Computed values

1. V$_{8}$SeS$_{3}$ (No. 107): r²SCAN+D3(BJ) density of states within about 0.4 eV of the Fermi level 0.701 states/eV per atom, energy of mixing from V2Se and V2S in the P4/nmm structure 1.007 meV/atom
2. Ga$_{3}$Cu$_{4}$PtY$_{2}$ (No. 115): DFT-HSE06 density of states within about 0.4 eV of the Fermi level 0.431 states/eV per atom
3. MnCrAs (No. 129), Ti$_\text{Mn}$, 1 in 8: DFT-PBEsol (remark: doubtful) density of states within about 0.4 eV of the Fermi level 0.873 states/eV per atom, spin polarisation near the Fermi level -3.49 %, net spin moment of the cell 0.710 μB, largest spin moment on one atom 2.813 μB
4. In$_{5}$CuY (No. 123), In$_\text{Y}$ (q = 0), 28-atom cell: DFT-PBEsol density of states within about 0.4 eV of the Fermi level 0.438 states/eV per atom
5. Al$_{8}$Ca$_{3}$Ba (No. 160): r²SCAN+SOC density of states within about 0.4 eV of the Fermi level 0.476 states/eV per atom
6. W2TiSi2C5 (R3m), N substituting for C (site 3 of 5), 1 in 20: r²SCAN+D3(BJ)-ATM+SOC density of states within about 0.4 eV of the Fermi level 0.383 states/eV per atom
7. D019 WCo3 (P63/mmc): PBEsol+SOC density of states within about 0.4 eV of the Fermi level 0.884 states/eV per atom, largest spin moment on one atom 0.347 μB, largest orbital moment on one atom, in size 0.013 μB
8. GaZnSr (No. 44), Ar$_\text{i}$ (q = 0), 24-atom cell: DFT-PBEsol density of states within about 0.4 eV of the Fermi level 0.413 states/eV per atom
9. Zr$_{5}$Si$_{3}$N (No. 193): r²SCAN+D3(BJ) density of states within about 0.4 eV of the Fermi level 0.401 states/eV per atom
10. HfIn2 (P4/mmm), Hg substituting for In, 1 in 16: DFT-HSE06 density of states within about 0.4 eV of the Fermi level 0.575 states/eV per atom
11. Pt$_{8}$Ru (No. 139): r²SCAN+SOC density of states within about 0.4 eV of the Fermi level 1.375 states/eV per atom
12. BaPdSi3 (I4mm), Sb substituting for Si (5-fold site), 1 in 15: r²SCAN+SOC density of states within about 0.4 eV of the Fermi level 0.320 states/eV per atom
13. Pd6InSb (P4/mmm), neutral In-on-Sb antisite, 32-atom cell: DFT-HSE06 density of states within about 0.4 eV of the Fermi level 0.357 states/eV per atom
14. In$_{2}$Ti$_{6}$N (No. 164), V$_\text{In}$ (q = 0), 27-atom cell: DFT-HSE06 density of states within about 0.4 eV of the Fermi level 0.821 states/eV per atom
15. Zn$_{2}$Pd$_{2}$Ca (No. 127), Pt$_\text{Pd}$, 1 in 12: vdW-DF3-opt2 density of states within about 0.4 eV of the Fermi level 0.340 states/eV per atom
16. Ga$_{3}$Sc$_{5}$ (No. 12), Lu$_\text{Sc}$ (site 3 of 4), 1 in 20: DFT-PBEsol density of states within about 0.4 eV of the Fermi level 0.970 states/eV per atom